HfTi2N2 (space group #71), (103)-oriented surface by r2SCAN meta-GGA -> r2SCAN-calculated energy of nondissociative adsorption of H2O -0.73 eV